Formula	System	Functional	Remark	Nuclear quadrupole coupling constant C_Q of ¹⁷O [MHz]	η (EFG)
amorphous InGaZnO4 (cooled at 3 K/ps)	O atom (bonded to 1 In, 1 Ga and 2 Zn; 2.74 Å from the defect) at an O vacancy holding one H (charge +1; as H on metal; the missing O was bonded to 2 Ga and 1 Zn; nearest metals Ga at 1.8 Å, Ga at 2.0 Å, Zn at 2.7 Å, Zn at 2.9 Å and Zn at 3.2 Å)	r2SCAN	such values missed their lab check; a learned potential made the glass; the sign means little, as η is near 1	2.53	0.94